Calculated properties

DFT (r2SCAN) run on Ti₂CrGe (space group F4̄3m) finished: largest atomic moment = 2.98 μB, magnetisation = 0.00 T, size of the spin polarisation at Fermi level = 100 %
PET-MAD, harmonic, on a structure that the potential relaxed and DFT didn't run on Bi₂Ge₂S₅ (space group Pnma) finished: lowest optical phonon at Γ (negative if imaginary) by a learned potential = 2 cm⁻¹, highest phonon at Γ without the LO shift by a learned potential = 299 cm⁻¹, lowest phonon among the waves that double the cell (negative if imaginary) by a learned potential = 2 cm⁻¹, most imaginary phonon (negative, or 0 if there is none) by a learned potential = 0 cm⁻¹, top of the phonon spectrum by a learned potential = 302 cm⁻¹, mean phonon frequency by a learned potential = 155 cm⁻¹
derived from G₀W₀@HSE06 run on CaPtW3O12 (space group R-3), start: HSE06 finished: widening of HSE06's gap by G0W0 = 1.24 eV
DFT (r2SCAN) run on ordered Ba₁.₅Sr₀.₅ScOsO₆ (space group Pn3̄m) finished: magnetisation with spins free to turn = 0.00 T, net moment per magnetic atom with spins free to turn = 0.00 μB
r²SCAN+U run on Mn3WO6 (space group R-3) finished: theoretical least direct gap = 2.04 eV
r²SCAN+rVV10 run on ReSeS (space group P1̄), (100) face finished: surface energy = 0.19 J/m2
r²SCAN+rVV10 run on AgSiTe2 (space group P-1) finished: formation energy = -0.06 eV/atom
r²SCAN+rVV10 run on Ca₃Sb₂As₄ (space group C2/m) finished: formation energy = -0.81 eV/atom
DFT (r2SCAN) run on Ti₃GaB₈ (space group P6/mmm), (101̄2) face finished: surface energy = 2.59 J/m2
DFT (r2SCAN) run on Li₃O₂ (space group P6₃/mmc) (remark: the magnetic order is undecided) finished: magnetic moment = 0.20 μB/atom
DFT (r2SCAN) run on TiCo₂As (space group Fm3̄m), (111) face finished: surface energy = 1.24 J/m2
r²SCAN+U run on CrMoO₄ (space group I4₁md) finished: magnetic moment = 0.67 μB/atom
r²SCAN+rVV10 run on GaMo3N5 (space group P21/m) finished: volume = 10.8 Å³/atom
DFT (r2SCAN) run on YCo3Ag3 (space group P4/nmm) finished: density = 8.59 g/cm³, energy above competing phases = 72 meV/atom, cohesive energy = 3.92 eV/atom, states at Fermi level = 0.51 per eV per atom
DFT (r2SCAN) run on ordered BaGe₀.₅Si₀.₅P₂ (space group P1) finished: formation energy = -0.61 eV/atom
DFT (r2SCAN) run on Er₂Fe₆Co₆P₇ (space group P6̄), (123̄1) face finished: surface energy = 1.79 J/m2
r²SCAN+rVV10 run on CaAuBi (space group F4̄3m) finished: density = 9.15 g/cm³, energy above competing phases = -94 meV/atom, cohesive energy = 3.65 eV/atom, states at Fermi level = 0.09 per eV per atom
r²SCAN+rVV10 run on Bi2TaO5 (space group P-1) finished: magnetic moment = 0.00 μB/atom
hybrid DFT (HSE06) run on MgScAlHfO₆ (space group R3) finished: theoretical least direct gap = 6.86 eV
r²SCAN+rVV10 run on MnTe (space group P-3m1) finished: largest atomic moment = 4.26 μB, magnetisation = 0.00 T, lead of parallel spins over the best other order = -243.6 meV per magnetic atom [experiment: MnTe (NiAs type, P63/mmc): ordered moment 5 μB (for Mn)]
r²SCAN+rVV10 run on CaHg₃As₆O₁₈Br₂ (space group P1̄), (001) face finished: surface energy = 0.09 J/m2
DFT (r2SCAN) run on SrRh₂Se₄ (space group R3̄m) finished: formation energy = -0.84 eV/atom
G0W0 with the Bethe-Salpeter equation (from r²SCAN) run on H₂Si₂O₃ (space group P321) (remark: estimated for the indirect exciton, with the direct one at 8.85 eV) finished: theoretical optical gap by G0W0 and the Bethe-Salpeter equation = 8.51 eV
DFT (r2SCAN) run on Ba₂ZnO₃ (space group Cmcm), treated as non-magnetic finished: theoretical least direct gap = 2.35 eV
r²SCAN+U run on CuO (space group P6₂22) finished: largest atomic moment = 0.61 μB, magnetisation = 0.00 T, lead of parallel spins over the best other order = -68 meV per magnetic atom [experiment: CuO (C2/c): ordered moment 0.65 μB (for Cu)]
DFT (PBEsol) run on YMgCo₂ (space group Pmma) finished: volume = 17.5 Å³/atom
DFT (r2SCAN) run on V2Fe2C (space group P4/nmm) finished: shear modulus = 122 GPa, Young's modulus = 300 GPa
DFT (r2SCAN) run on Cu3ZnO4 (space group P-1) finished: volume = 11.1 Å³/atom
r²SCAN+U run on Cu2FeF6 (space group P1) finished: formation energy = -2.04 eV/atom
DFT (r2SCAN) run on PrTh3 (space group Pm-3m) finished: shear modulus = 32 GPa, Young's modulus = 79 GPa
r²SCAN+rVV10 run on BiMoS₃ (space group P1) finished: volume = 22.2 Å³/atom
r²SCAN+rVV10 run on Al2SnAs2 (space group R3m) finished: formation energy = -0.41 eV/atom